Calculated properties

## NH2NH adsorbed on Mo(110) precovered with 1.1 PhEt per nm², 1.75 nm² cell, PhEt: ethylbenzene
rev-vdW-DF2 results
shortest N-Mo distance (adsorbate N, surface Mo): 2.16 Å
N–H bond distance in the adsorbate: 1.03 Å
N–N bond distance in the adsorbate: 1.46 Å